Calculations on Mn2WBr7 (C2/m) with r2SCAN+U+rVV10 yield a density of 4.95 g/cc and a formation energy ΔE_cp relative to the most competing phases of 54 meV atom⁻¹.

Calculations on Na2ZrS3 (Immm) with rev-vdW-DF2 yield a mean atomic volume of 20 Å3/atom.

With r2SCAN, we obtain for B2 RhSc (Pm-3m) a compression modulus of 151 GPa.

With PBE, we obtain for In2BaO4 (Fd-3m) a density of 6.16 g/cc, a formation energy ΔE_cp relative to the most competing phases of 27 meV atom⁻¹ and a cohesive energy E_c of 4.56 eV/atom.